Computed values

DyNiIn2 in Cmcm, orthorhombic, (001) face, t_film = 7.4 Å; PBEsol+DMFT; largest local d moment surviving at long times in the paramagnet: 0.046 μB; largest instantaneous d-shell moment m_inst: 0.996 μB; quasiparticle mass enhancement factor m*/mb: 1.091
Ti4Nb2CN5 in C2/m, monoclinic, substitutional oxygen on the nitrogen site (O(N)) (site 3 of 3), 1/15 substitution; PBEsol+DMFT; largest local d moment surviving at long times in the paramagnet: 0.107 μB; largest instantaneous d-shell moment m_inst: 1.617 μB
florenskyite (TiFeP), (001) face, t_film = 6.7 Å; PBEsol+DMFT; largest local d moment surviving at long times in the paramagnet: 1.212 μB; largest instantaneous d-shell moment m_inst: 1.999 μB; quasiparticle mass enhancement factor m*/mb: 2.188
VGaO3 in P63/mmc, (10-10) surface, 8.2 Å film; PBEsol+DMFT; largest local d moment surviving at long times in the paramagnet: 1.964 μB; largest instantaneous d-shell moment m_inst: 2.149 μB
CoAu2AgIn in P3m1, Ru substituting for Co, 1 in 6; PBEsol+DMFT; largest local d moment surviving at long times in the paramagnet: 1.073 μB; largest instantaneous d-shell moment m_inst: 1.644 μB
RhSn2 in I4/mcm, tetragonal, substitutional cadmium on the tin site (Cd(Sn)), 1/16 substitution; PBEsol+DMFT; largest local d moment surviving at long times in the paramagnet: 0.055 μB; largest instantaneous d-shell moment m_inst: 1.156 μB
Fe2PtNi in R-3m, (11-20) surface, 5.2 Å film; PBEsol+DMFT; largest local d moment surviving at long times in the paramagnet: 2.767 μB; largest instantaneous d-shell moment m_inst: 2.914 μB
Y3Ir2NiAl3 in P31m, neutral Ir vacancy, 27-atom cell; PBEsol+DMFT; largest local d moment surviving at long times in the paramagnet: 0.034 μB; largest instantaneous d-shell moment m_inst: 1.002 μB
ilmenite-type zinc metagermanate, substitutional cobalt on the zinc site (Co(Zn)), 25% Co substitution; PBEsol+DMFT; largest local d moment surviving at long times in the paramagnet: 2.881 μB; largest instantaneous d-shell moment m_inst: 2.903 μB
HfRhAs, (10-10) thin film, ca. 11 Å thick, in the ordered crystal's own setting, outermost Hf sites occupied by Cr; PBEsol+DMFT; largest local d moment surviving at long times in the paramagnet: 4.057 μB; largest instantaneous d-shell moment m_inst: 4.189 μB
CaCo4Sn6 in I-42m; PBEsol+DMFT; largest local d moment surviving at long times in the paramagnet: 0.137 μB; largest instantaneous d-shell moment m_inst: 1.353 μB; quasiparticle mass enhancement factor m*/mb: 1.319
Y2FeGa6, (111) film, about 15 Å thick (on the ordered crystal's own axes); PBEsol+DMFT; largest local d moment surviving at long times in the paramagnet: 1.361 μB; largest instantaneous d-shell moment m_inst: 2.077 μB; quasiparticle mass enhancement factor m*/mb: 2.205
wolframite indium niobate, substitutional copper on the indium site (Cu(In)), 25% Cu substitution; PBEsol+DMFT; largest local d moment surviving at long times in the paramagnet: 1.664 μB; largest instantaneous d-shell moment m_inst: 1.742 μB
AgCr4AlS8 in F-43m, neutral Ag interstitial, 28-atom cell; PBEsol+DMFT (remark: not the ground state); largest local d moment surviving at long times in the paramagnet: 3.355 μB; largest instantaneous d-shell moment m_inst: 3.545 μB
VSn2 in P6222, hexagonal, (0001) face, t_film = 12.1 Å; PBEsol+DMFT; largest local d moment surviving at long times in the paramagnet: 2.914 μB; largest instantaneous d-shell moment m_inst: 3.253 μB
NiPt in C2/m, monoclinic; PBEsol+DMFT; largest local d moment surviving at long times in the paramagnet: 0.335 μB; largest instantaneous d-shell moment m_inst: 1.062 μB; quasiparticle mass enhancement factor m*/mb: 1.681
tetrataenite (NiFe), substitutional germanium on the iron site (Ge(Fe)), 1/16 substitution; PBEsol+DMFT; largest local d moment surviving at long times in the paramagnet: 2.261 μB; largest instantaneous d-shell moment m_inst: 2.603 μB
Sc2FeAl4Ge2 in I4/mmm, tetragonal, (100) face, t_film = 6.0 Å; PBEsol+DMFT; largest local d moment surviving at long times in the paramagnet: 0.692 μB; largest instantaneous d-shell moment m_inst: 1.818 μB; quasiparticle mass enhancement factor m*/mb: 1.321
CrRh3 in Pm-3m, cubic; PBEsol+DMFT; largest local d moment surviving at long times in the paramagnet: 1.670 μB; largest instantaneous d-shell moment m_inst: 2.637 μB; quasiparticle mass enhancement factor m*/mb: 2.447
Ru2RhCo4 in Cm; PBEsol+DMFT; largest local d moment surviving at long times in the paramagnet: 0.772 μB; largest instantaneous d-shell moment m_inst: 1.646 μB; quasiparticle mass enhancement factor m*/mb: 1.871
FeAlSi in I4mm, neutral Al vacancy, 27-atom cell; PBEsol+DMFT; largest local d moment surviving at long times in the paramagnet: 0.688 μB; largest instantaneous d-shell moment m_inst: 1.722 μB
Mn6ZnGeN2 in P4/mmm, tetragonal; PBEsol+DMFT; largest local d moment surviving at long times in the paramagnet: 3.168 μB; largest instantaneous d-shell moment m_inst: 3.413 μB
Ni3Fe in P4/nmm, (100) surface, 3.7 Å film; PBEsol+DMFT; largest local d moment surviving at long times in the paramagnet: 2.597 μB; largest instantaneous d-shell moment m_inst: 2.809 μB
MoFeRhNi in I-4m2, tetragonal; PBEsol+DMFT; largest local d moment surviving at long times in the paramagnet: 1.642 μB; largest instantaneous d-shell moment m_inst: 2.278 μB; quasiparticle mass enhancement factor m*/mb: 2.968